Simulation summary

1. ordered AlP0.75As0.25 (space group Amm2, No. 38): PET-MAD-S 1.6 (machine-learned potential) bulk modulus 76 GPa
2. RbNaCd2P2 (space group P4mm): PBEsol bulk modulus 27 GPa
3. Zn2HgS2Te (space group Imm2, No. 44): PET-MAD-S 1.6 (machine-learned potential) bulk modulus 59 GPa
4. cadmium germanium arsenide (space group P-4m2, No. 115): PET-OMAD-S (machine-learned potential) bulk modulus 59 GPa; vs measured: CdGeAs2 (I-42d): bulk modulus 69.7 GPa
5. t-hafnium oxide, at 5 GPa: PBEsol bulk modulus 233 GPa; vs measured: HfO2 (PbCl2 type, Pnma) at ambient pressure: bulk modulus 340 GPa
6. Sn3CoHf2 (space group Cmmm, No. 65): SevenNet-0 (machine-learned potential) bulk modulus 100 GPa
7. GaAg2Ce (space group Fm-3m, No. 225): SevenNet-0 (machine-learned potential) bulk modulus 77 GPa
8. Al4IrSrSi2 (space group P4/mmm, No. 123): PBEsol bulk modulus 98 GPa
9. Ca2SrP2 (space group P-3m1, No. 164): PET-OMAD-S (machine-learned potential) bulk modulus 41 GPa
10. InAuPd2 (space group P4/mmm, No. 123): r2SCAN bulk modulus 155 GPa
11. ordered Ba0.5Sr0.5FeRhP2 (space group C222, No. 21): HSE06 bulk modulus 99 GPa
12. GaAlSrS4 (space group I222, No. 23): PET-OMat-S (machine-learned potential) bulk modulus 36 GPa
13. CdZn2STe2 (space group C222): PBEsol bulk modulus 59 GPa
14. Zn3CdS2Se2 (space group Cm): Stillinger-Weber (force field) bulk modulus 73 GPa
15. Al3CoNiPt (space group P4mm, No. 99): MACE-MPA-0 (machine-learned potential) bulk modulus 188 GPa
16. Ba3PCl3 (space group Pm-3m, No. 221): PBEsol bulk modulus 32 GPa